A15 Nb₃Sb was studied in r2SCAN, for the best-conducting or the mean polarisation (remark: above a zero of ε1 at 0.17 eV that is too damped to count), where its lowest plasmon energy for the electric field along the most conductive direction or averaged over directions equals 20.69 eV.

Rh₆Sn₄B in P6₃/mmc was studied in r2SCAN, for the best-conducting or the mean polarisation (remark: above a zero of ε1 at 0.40 eV that is too damped to count), where its lowest plasmon energy for the electric field along the most conductive direction or averaged over directions equals 15.83 eV.

Within PBEsol, for the best-conducting or the mean polarisation, YGe₂ in Cmmm (wavelength: 633, thickness: 10) (remark: above a zero of ε1 at 1.35 eV that is too damped to count) is found to have a lowest plasmon energy for the electric field along the most conductive direction or averaged over directions of 15.53 eV.

Within r2SCAN, for the best-conducting or the mean polarisation, LaGaBiSb in C222₁ (remark: above a zero of ε1 at 1.87 eV that is too damped to count) is found to have a lowest plasmon energy for the electric field along the most conductive direction or averaged over directions of 13.86 eV.

Within r2SCAN, for the best-conducting or the mean polarisation, ScCu2 in I4/mmm (remark: above a zero of ε1 at 0.98 eV that is too damped to count) is found to have a lowest plasmon energy for the electric field along the most conductive direction or averaged over directions of 12.83 eV.

Within r2SCAN, for the best-conducting or the mean polarisation, ZrZn₂Ge₂ in P-3m1 (remark: above a zero of ε1 at 0.79 eV that is too damped to count) is found to have a lowest plasmon energy for the electric field along the most conductive direction or averaged over directions of 15.78 eV.

Within r2SCAN, for the best-conducting or the mean polarisation, Ti₃Zn₂Al₂ in Cmmm (remark: above a zero of ε1 at 2.03 eV that is too damped to count) is found to have a lowest plasmon energy for the electric field along the most conductive direction or averaged over directions of 16.29 eV.

Mn₂Pd₄InSb in P4/mmm was studied in r2SCAN, for the best-conducting or the mean polarisation (remark: above a zero of ε1 at 2.33 eV that is too damped to count), where its lowest plasmon energy for the electric field along the most conductive direction or averaged over directions equals 12.41 eV.

omega-RuCu₂Al₇ was studied in r2SCAN, for the best-conducting or the mean polarisation (remark: above a zero of ε1 at 1.19 eV that is too damped to count), where its lowest plasmon energy for the electric field along the most conductive direction or averaged over directions equals 17.39 eV.

Within r2SCAN, for the best-conducting or the mean polarisation, Sr₃Ni₄In₄ in I-43m (remark: above a zero of ε1 at 0.26 eV that is too damped to count) is found to have a lowest plasmon energy for the electric field along the most conductive direction or averaged over directions of 11.40 eV.

Ni4Ge3Si in P21/m was studied in r2SCAN, for the best-conducting or the mean polarisation (remark: above a zero of ε1 at 1.18 eV that is too damped to count), where its lowest plasmon energy for the electric field along the most conductive direction or averaged over directions equals 19.40 eV.

Fe2Co3Ga in P-3m1 was studied in r2SCAN, for the best-conducting or the mean polarisation (remark: above a zero of ε1 at 1.06 eV that is too damped to count), where its lowest plasmon energy for the electric field along the most conductive direction or averaged over directions equals 16.09 eV.